Simulation summary

compound, space group, system, method, remark, result
SnS-type monolayer SnS, -, "at -1% biaxial strain, uniform polarization reversal at fixed lattice", GGA-PBEsol, not checked against measurements, switching barrier 0.21 meV per 4-atom cell
aqueous cleavage of the Si-N bond of Si(OH)3-NHSiH3 (a cluster model of silicon nitride) by HO2⁻ (keeping its O-O bond), -, "3 further explicit waters, etchant at 1 mol/L, associative path", ωB97M-V/SMD//B3LYP-D4, this method missed its lab check; ωB97M-V's Si-N barriers are far below those from measured etch rates, "Gibbs energy barrier at 25 °C (largest rise from the reactants or any minimum reached first) 52.0 kJ/mol; log10 of the Eyring rate per bond in s⁻¹ (25 °C, 1 mol/L of etchant) 3.7; log10 of the second-order Eyring rate constant per bond in L mol⁻¹ s⁻¹ (25 °C, dilute limit) 6.0"
gaseous SiH2(OH)2⁺, -, "doublet, cation of: dihydroxysilane", ωB97X-D3(BJ), -, Si-H distance (center to ligand) 1.564 Å; Si-O distance (center to ligand) 1.574 Å; H-Si-H angle 76 degrees; smallest H-Si-O angle 110 degrees; largest H-Si-O angle 111 degrees; O-Si-O angle 128 degrees
gas-phase dissociative electron attachment e⁻ + Ni(OMe) → Ni⁻ + OCH3, -, -, B2GP-PLYP-D3(BJ)//ωB97X-D3(BJ), not checked against measurements; spin-contaminated; an electronic state is unsure, thermochemical threshold energy at 0 K 0.97 eV
an interstitial O2 molecule in amorphous InGaZnO4 of low density (5.24 g/cm³), -, "at a site beside a void where it rests at charge 0 as a triplet O2 molecule, with O bonded to no metal, and O bonded to no metal, Fermi level at the conduction band minimum, against O2 gas", HSE06 (relaxed in HSE06), "a learned potential made the glass; not checked against measurements, and a related check on crystals missed; without dispersion; one site in one model; includes a lasting rearrangement of the glass", formation energy (charge -2) -0.44 eV
gaseous TeHPh, -, name: hydrido(phenyl)tellurium, PBE0-D3(BJ)//ωB97X-D3(BJ), not checked against measurements, vertical ionization energy 8.22 eV; adiabatic ionization energy 7.73 eV
Ni, Fm-3m, "in tension along [110], other stresses relaxed", GGA-PBEsol, -, "magnetic moment (per 1-atom cell, at 0% tensile strain) 0.62 μB; magnetic moment (per 1-atom cell, at 1% tensile strain) 0.62 μB; magnetic moment (per 1-atom cell, at 2.5% tensile strain) 0.62 μB; magnetic moment (per 1-atom cell, at 5% tensile strain) 0.62 μB; magnetic moment (per 1-atom cell, at 6.2% tensile strain) 0.62 μB; magnetic moment (per 1-atom cell, at 7.5% tensile strain) 0.62 μB"
gas-phase protolysis Ru(CH3)Cp(CO)2 + CH3OH → Ru(CH3O)Cp(CO)2 + CH4, -, -, ωB97M-V//ωB97X-D3(BJ), this method missed its lab check on activation energies, "activation enthalpy at 298 K (from separated reactants, singlet path) 207.7 kJ/mol"
interstitial H in amorphous Ga-Zn oxide (Ga:Zn = 2:1), -, "charge -1, as a hydroxyl whose O is bonded to Zn at 1.94 Å, Zn at 2.03 Å, Zn at 2.10 Å, with the next O 1.88 Å from H", r²SCAN, a learned potential made the glass; this method's wavenumbers just missed their lab check, harmonic O-H stretch wavenumber 3340 cm-1; O-H bond length 0.984 Å; Bader charge of H 0.61 e
"HfBr4/HfSi(210) adsorption system (Si-terminated surface, crystal axes chosen so that b < c < a)", -, -, rev-vdW-DF2, -, zero-point energy change on adsorption 0.02 eV; net Bader charge on the adsorbate -0.59 e; work function change on adsorption (one adsorbate per 1.07 nm²) 0.61 eV; highest harmonic wavenumber of the adsorbate 222 cm-1
AlN, P63mc, "Si on N's site at the I1 stacking fault on (0001), charge -1", r²SCAN, not checked against measurements, "segregation energy (on the site nearest the fault plane, negative if bound, from the side of the polar fault on which the guest's energy is lower) -0.232 eV"
an isolated pair of neutral Cu and Sn atoms, -, lowest electronic state found, scalar-relativistic r²SCAN, -, energy of the next electron configuration found above the lowest (1.5 Å apart) 0.24 eV; energy of the next electron configuration found above the lowest (1.6 Å apart) 0.06 eV; energy of the next electron configuration found above the lowest (1.8 Å apart) 0.47 eV; energy of the next electron configuration found above the lowest (2 Å apart) 0.71 eV; energy of the next electron configuration found above the lowest (2.2 Å apart) 0.85 eV